Simulation summary

We ran r2SCAN+SOC on Sc2Zr3Zn2 (R3m) (remark: doubtful: the average over energy may be far from the value at the Fermi level itself, and can even change the other way) and found that its mean density of states in a window of roughly ±0.2 eV centred on EF is 0.509 states/eV per atom.